r2SCAN+U gives MnNiZnO4 [Imma, orthorhombic] a formation enthalpy of -1.69 eV per atom. r2SCAN meta-GGA gives ZnAg2SiTe4 [I-4, tetragonal] a κ_lat along the a axis at 300 K from the phonon Boltzmann equation in r2SCAN of 1.28 W m-1 K-1, a lattice contribution to the thermal conductivity along b at 300 K (Boltzmann transport, r2SCAN meta-GGA) of 1.28 W m-1 K-1, a lattice thermal conductivity along the c axis at 300 K (BTE, r2SCAN) of 1.21 W m-1 K-1, a phonon MFP at 50% of cumulative κL at 300 K from the Boltzmann transport equation with r2SCAN of 60.1 nm, a mean κ_lat at 300 K with no phonon–isotope scattering (r2SCAN phonon BTE) of 1.28 W m-1 K-1 and a 4ph scattering rate Γ_4ph normalised by the total rate for heat-carrying modes at 300 K (BTE with r2SCAN force constants) of 22.6 %. HSE06+D3 predicts that RhPBr2 [P3m1, trigonal] has a calculated energy band gap of 1.99 eV. r2SCAN+rVV10 gives AlHg2CuSe4 [I-42m, tetragonal] a density of 6.73 g/cm³, a formation energy ΔEcp relative to the most competing phases of 21 meV atom⁻¹ and a cohesive energy (E_coh) of 3.00 eV per atom.